GaN, substitutional W impurity at the Ga site, charge +1, spin 1, about C3v symmetry, nucleus: N with 4 Ga at 1.94 to 1.95 Å, 4.99 Å from the atom with the most spin, mean of 3 alike
functional: DD-PBE0 on HSE06 geometries
isotropic ¹⁴N hfcc: 1.04 MHz
¹⁴N anisotropic hyperfine constant b (A∥ = a + 2b): 0.13 MHz
e²Qq/h (¹⁴N): 0.15 MHz
net spin within the atom's Voronoi cell: 0.004 electrons